Simulation summary

compound & symmetry & method & rigidity modulus [GPa] & modulus of elasticity in tension [GPa] \\
\hline
In$_{7}$SnV$_{8}$O$_{28}$ & C2, No. 5 & r2SCAN+U & 43 & 116 \\